Computed values

1. (100) IrRuCaSi<sub>2</sub> surface (space group I-4m2), 8.2 Å thick layer: HSE12s calculated band gap 0.00 eV
2. (100) IrMg<sub>2</sub>Ca surface (space group Cmcm), 10.6 Å thick layer: DFT-HSE06 calculated band gap 0.00 eV
3. (100) AcLi<sub>2</sub>BS<sub>4</sub> surface (space group I-42m), 12.6 Å thick layer: DFT-HSE06 calculated band gap 2.93 eV
4. ZnBeTe<sub>2</sub> (space group Pna2<sub>1</sub>): HSE12 calculated band gap 2.99 eV
5. Ga<sub>2</sub>AgAsSe<sub>2</sub> (space group F222): DFT-HSE06 calculated band gap 0.85 eV
6. (100) Ga<sub>5</sub>PAs<sub>2</sub>Sb<sub>2</sub> surface (space group I-4m2), 8.2 Å thick layer: DFT-HSE06 calculated band gap 1.17 eV
7. VZr<sub>3</sub>Te<sub>8</sub> (space group R-3m): PBEsol+DMFT calculated band gap 0.00 eV
8. (11-20) InTi<sub>4</sub>MgN<sub>2</sub> surface (space group P-6m2), 6.1 Å thick layer: r2SCAN+D3(BJ)-ATM calculated band gap 0.00 eV